tetragonal CaNiZnGe2 in No. 119 | DFT-r2SCAN | ΔEf: -0.46 eV/atom
hexagonal ZnTlAs in No. 194 | DFT-r2SCAN | atomic volume: 25.4 Å3/atom